NbRu2Pt (space group C2/m, #12) by AM05 → density of states N(E) averaged over approximately E_F ± 0.4 eV 0.758 states/eV per atom
GaAl2P2Sb (space group I-4m2, #119), -1.2% uniaxial strain along [001] by PBEsol on HSE06 bands + SOC → orientation-averaged electron mobility at room temperature 352.8 cm² V⁻¹ s⁻¹, electron mobility parallel to the applied stress at room temperature 73.97 cm² V⁻¹ s⁻¹, μ_n (⊥ stress, avg., 300 K) 492.2 cm² V⁻¹ s⁻¹, p-type carrier mobility at room temperature (orientational average) 577.6 cm² V⁻¹ s⁻¹, μ_h along the stress axis at room temperature 335.7 cm² V⁻¹ s⁻¹, average μ_h normal to the stress axis at room temperature 698.6 cm² V⁻¹ s⁻¹
SrCaMg3Ga (space group R3m, #160) by optB86b-vdW → theoretical band-gap energy 0.0 eV
Mn6GaSn2Si3 (space group Cmmm, #65) by PBEsol → d_max from Mn to its first coordination shell 2.781 angstrom